Computed values

DFT (PBEsol) predicts that GeO$_8$Si$_3$ (space group #150) has an energy relative to the P3 order of 0.045 meV/atom.